DFT results

AlGaSe2 [Cm] by r2SCAN+rVV10 -> calculated band gap 2.03 eV
ZrSi2O6 [C2/m] by r2SCANh -> calculated band gap 5.28 eV
CuAl2-type CuIn2 by sX-LDA -> calculated band gap 0.00 eV
YPtInAl4 [P4/mmm] by MS-B86bl -> calculated band gap 0.00 eV
tetragonal AlB4N5 [I-4m2], pressure: 5 GPa by r2SCAN50 -> calculated band gap 7.65 eV
Ti5Si [Cmmm] by GAM -> calculated band gap 0.00 eV
orthorhombic KC [Immm] by HSE -> calculated band gap 4.55 eV
BeZnSeTe [Pmm2], +1.5% uniaxial strain along [001], other dimensions held by PBEsol+U+SOC -> calculated band gap 1.30 eV
tetragonal TiTaV2Ge2 [P4mm] by r²SCAN -> calculated band gap 0.00 eV
tetragonal B7N4As3 [I-4m2] by evGW0@r2SCAN -> calculated band gap 0.87 eV
orthorhombic antimony telluride [Fdd2] by r2SCAN0 (remark: doubtful) -> calculated band gap 1.06 eV [experiment: Sb2Te3 (R-3m): band gap 0.3 eV (300 K)]
Hf3Sb [Pm-3n] by r2SCAN+D3(BJ) -> calculated band gap 0.00 eV